Compound & Space group & System & Functional & Remark & Hole effective mass (harmonic mean over directions) [m_e] \\
\hline
MgGeO2 & P4mm & under 6 GPa pressure & rev-vdW-DF2 & doubtful & 1.645 \\